First-principles data

## Sr4AuZn3 (space group Pmm2)
SevenNet-0 (machine-learned potential) results
G_VRH: 8.93 GPa
isotropic Young's modulus in the Voigt–Reuss–Hill (VRH) scheme: 23.71 GPa
isotropic Poisson ratio (VRH): 0.327
longitudinal sound velocity v_l (polycrystalline): 2.666 km/s
transverse sound velocity v_t of the polycrystalline aggregate: 1.352 km/s
elastic-constant Debye temperature T_D: 142.7 K

## AlGa3P2As2 (space group Cm)
DFT (PBEsol) results
calculated electronic band gap: 1.22 eV

## bcc elemental chromium, biaxially strained by +1% in the (001) plane, cell otherwise fixed
r2SCAN meta-GGA results
mean nearest-neighbour distance: 2.459 Å
minimum distance from Cr to its nearest neighbors: 2.459 Å
distance from Cr to its farthest first-shell neighbor: 2.459 Å

## Na2HCl (space group P4/mmm)
DFT-LDA results
volume: 18.2 Å3/atom

## Hg3ZnS2Te2 (space group P3m1), constrained to the Cd3ZnS2Te2 lattice
SevenNet-0 (machine-learned potential) results
incompressibility: 44 GPa

## Tl4SSe (space group C2/m), -0.8% biaxial strain in the (010) plane
rVV10 results
DOS near E_F (about ±0.2 eV): 0.064 states/eV per atom
strain energy E_s: 0.508 meV per atom
direction-averaged in-plane stress σ_ip (positive for tension): -0.322 GPa

## Pd2AuIn (space group P4/mmm)
DFT-LDA results
volume: 15.8 Å3/atom

## ZrMoSi2C4 (space group P3m1), P3m1 configuration, 20% heteroatomic pairs
r2SCAN+D3(BJ)-ATM results
relative energy taking the P3m1 atomic ordering with 40% unlike-species pairs as zero: -89.22 meV per atom

## CaCu2Zn3O6 (space group P31m)
BLYP results
DOS near E_F (about ±0.4 eV): 0.568 states/eV per atom
largest single-site spin moment (m_max): 0.000 Bohr magnetons

## ZrCrSi4C6 (space group Pmm2)
r2SCAN meta-GGA results
calculated electronic band gap: 0.00 eV

## Mg8TiSi3O16 (space group Pm)
DFT (PBEsol) results
volume: 10.6 Å3/atom

## GeSi5 (space group P2/c), +2% biaxial strain parallel to (001)
r2SCAN meta-GGA results
harmonic average of the effective mass of holes over crystal directions: 0.196 m0
strain energy E_s: 8.757 meV per atom
direction-averaged in-plane stress σ_ip (positive for tension): 3.331 GPa

## WMo6 (space group C2/m)
EAM (force field) results
volume: 15.7 Å3/atom

## LiYCr2O6 (space group Pmn21)
PBE+U results
largest single-site spin moment (m_max): 2.190 Bohr magnetons

## C10H6N4O4 (space group Fmmm)
MACE-MPA-0 (machine-learned potential) results
remark: doubtful: it includes the strain energy of another functional's geometry
E_f: -0.45 eV per atom

## C7H8Cl2O4 (space group C2), at 8 gigapascals
TASK results
calculated smallest direct gap: 4.197 eV

## In2Al5GaTe4S4 (space group Cm)
HSE06+D3 results
volume: 27.3 Å3/atom

## ZrAu2Al (space group Fm-3m)
EAM (force field) results
volume: 19.4 Å3/atom

## HfWNbC3 (space group P3m1), constrained to the TiWNbC3 lattice
DFT (PBEsol) results
DOS near E_F (about ±0.2 eV): 0.320 states/eV per atom

## InAlPAs (space group R3m)
PET-OMat-S (machine-learned potential) results
volume: 24.9 Å3/atom

## Ba2Li3Se2Te2 (space group I4/mmm)
DFT (PBEsol) results
E_f: -1.22 eV per atom

## Ta2V3N5 (space group P-6m2)
DFT (PBEsol) results
E_f: -1.33 eV per atom

## C15H10O2 (space group P-1), at 1.5 gigapascals
HSE06+D3 results
distance from C to its farthest first-shell neighbor: 1.477 Å
(V − V_0)/V_0: -9.001 %

## Li2CuBiS4 (space group Pc)
HSE06 hybrid DFT results
calculated electronic band gap: 0.91 eV